First-principles data

PBEsol predicts that a neutral H interstitial in Pt4Au5 (I4/mmm) (27-atom cell, Pt-rich) (remark: doubtful) has a defect formation energy of 0.1 eV. r2SCAN+SOC gives neutral Ta on the Mo site (Ta_Mo) (next to 8 Mo) in Ta₃Mo₅ (Im3̄m, #229) (Mo-rich limit, 32-atom supercell) a defect formation energy of 0.1 eV. vdW-DF3-opt1 predicts that a neutral Br-on-Au antisite in Cs4AuBr3 (Cmmm) (32-atom cell, from the pure elements) has a defect formation energy of -3.6 eV. PET-MAD-S 1.6 (machine-learned potential) predicts that a neutral P-on-Cu antisite (next to 10 Cu and 2 P) in Cu7P (Fm-3m) (32-atom cell, Cu-rich) has a defect formation energy of 0.0 eV. HSE06 gives a neutral Nb vacancy in NbMn4In (F-43m) (24-atom cell, from the pure elements) (remark: doubtful: it includes the strain energy of another functional's geometry) a defect formation energy of 2.6 eV. AM05 gives a neutral missing Ca atom (v_Ca) (site 1 of 2) in Ca₃AsP₂ (P6̄2m, #189) (36-atom supercell, elemental reference states) (remark: doubtful: it includes the strain energy of another functional's geometry) a defect formation energy of 3.9 eV. MACE-MPA-0 (machine-learned potential) gives a neutral missing Pd atom (v_Pd) in ZrIr₂Pd (P4/mmm, #123) (32-atom supercell, elemental reference states) a defect formation energy of 2.5 eV. HSE06 predicts that neutral Xe in an interstitial position (Xeᵢ) in CsCaN₃O₆ (R3, #146) (44-atom supercell, elemental reference states) (remark: doubtful: it includes the strain energy of another functional's geometry) has a defect formation energy of 3.0 eV. rSCAN predicts that a neutral missing C atom (v_C) in Nb₂SC MAX phase (32-atom supercell, elemental reference states) (remark: doubtful: it includes the strain energy of another functional's geometry) has a defect formation energy of 1.1 eV. r2SCAN+D3(BJ)-ATM gives a neutral missing Zn atom (v_Zn) in SrZn₂F₆ (C2/m, #12) (36-atom supercell, elemental reference states) a defect formation energy of 8.2 eV. r2SCAN gives a neutral missing Ti atom (v_Ti) (4-fold site) in Ti₃Ge₂ (P4/mbm, #127) (Ge-rich limit, 30-atom supercell) a defect formation energy of 1.7 eV. PET-OMat-S+D3(BJ) (machine-learned potential) gives neutral As on the Sb site (As_Sb) in Al₄P₂AsSb (I4̄, #82) (40-atom supercell, elemental reference states) a defect formation energy of -0.8 eV. PBEsol predicts that a neutral missing Sc atom (v_Sc) (site 4 of 5) in YSc₅InN₇ (Cm, #8) (28-atom supercell, elemental reference states) (remark: doubtful) has a defect formation energy of 9.5 eV. SG4 gives neutral Ta on the Sn site (Ta_Sn) (site 1 of 2) in TaSn₃S₈ (P3̄m1, #164) (36-atom supercell, elemental reference states) (remark: doubtful: it includes the strain energy of another functional's geometry) a defect formation energy of -1.4 eV. PBEsol predicts that neutral Cu on the Mg site (Cu_Mg) in MgZrRhCu (F4̄3m, #216) (32-atom supercell, elemental reference states) has a defect formation energy of 0.8 eV. r2SCAN predicts that a neutral H interstitial in Ag6TeO8 (R-3) (30-atom cell, from the pure elements) (remark: doubtful: it includes the strain energy of another functional's geometry) has a defect formation energy of -0.3 eV. vdW-DF3-opt1 gives a neutral F interstitial in Cd5Zn2Se3Te4 (P1) (28-atom cell, from the pure elements) (remark: doubtful: it includes the strain energy of another functional's geometry) a defect formation energy of -2.0 eV. PET-OMat-S (machine-learned potential) gives a neutral Ge vacancy (site 7 of 8) in Ti2PtPdGe2 (Pm) (48-atom cell, from the pure elements) a defect formation energy of 3.5 eV. PBEsol predicts that a neutral In-on-P antisite (site 5 of 5) in In2Al6P5As3 (P3m1) (48-atom cell, from the pure elements) has a defect formation energy of 3.8 eV. PET-OMat-S (machine-learned potential) gives neutral Bi on the Y site (Bi_Y) in LaYBiTe (R3m, #160) (52-atom supercell, elemental reference states) a defect formation energy of 2.7 eV. PBEsol gives neutral Cr on the Nb site (Cr_Nb) (next to 5 N) in Nb₄Cr₄CN₃ (Amm2, #38) (24-atom supercell, elemental reference states) a defect formation energy of 1.9 eV. SevenNet-l3i5 (machine-learned potential) predicts that a neutral missing Si atom (v_Si) (site 3 of 5) in SnSi₅C₄Ge₂ (Pm, #6) (24-atom supercell, elemental reference states) has a defect formation energy of -0.2 eV. optB88-vdW gives a neutral missing Nb atom (v_Nb) (site 4 of 4) in Ta₂Nb₆AsP₇ (Amm2, #38) (32-atom supercell, elemental reference states) (remark: doubtful: it includes the strain energy of another functional's geometry) a defect formation energy of 3.7 eV. PBEsol+D3(BJ) predicts that a neutral missing Zn atom (v_Zn) (site 2 of 2) in MgZn₂S₃ (P6₃mc, #186) (36-atom supercell, elemental reference states) (remark: doubtful: it includes the strain energy of another functional's geometry) has a defect formation energy of 4.6 eV. HSE06 gives a neutral native Zn interstitial (Znᵢ) in ZnInGaSe₃Te (P1, #1) (35-atom supercell, elemental reference states) (remark: doubtful: it includes the strain energy of another functional's geometry) a defect formation energy of 2.1 eV. PET-OMat-S+D3(BJ) (machine-learned potential) gives a neutral missing N atom (v_N) (site 2 of 3) in In₂NAs (P1, #1) (24-atom supercell, elemental reference states) a defect formation energy of 1.1 eV. optB86b-vdW gives a neutral native Au interstitial (Auᵢ) in Sr₂Au₃Sn₄Ge (P4̄m2, #115) (30-atom supercell, elemental reference states) (remark: doubtful: it includes the strain energy of another functional's geometry) a defect formation energy of 1.0 eV. r2SCAN predicts that a neutral O interstitial in ScAl5N6 (P31m) (36-atom cell, from the pure elements) has a defect formation energy of 0.9 eV. LDA predicts that a neutral missing C atom (v_C) (next to 1 Al, 3 Nb and 2 Ti) in TiAlNb₂C₄ (P1̄, #2) (32-atom supercell, elemental reference states) (remark: doubtful: it includes the strain energy of another functional's geometry) has a defect formation energy of 0.4 eV. HSE06 gives neutral Au on the Ca site (Au_Ca) in CaMg₂Au₂ (P4/mmm, #123) (30-atom supercell, elemental reference states) (remark: doubtful: it includes the strain energy of another functional's geometry) a defect formation energy of 2.4 eV. r2SCAN predicts that a neutral missing Se atom (v_Se) (site 1 of 3) in MgZn₅S₃Se₃ (Cm, #8) (36-atom supercell, elemental reference states) has a defect formation energy of 3.9 eV. HSE06 gives a neutral B interstitial in Sc2HfIr9 (P4/mmm) (24-atom cell, from the pure elements) (remark: doubtful: it includes the strain energy of another functional's geometry) a defect formation energy of -2.3 eV.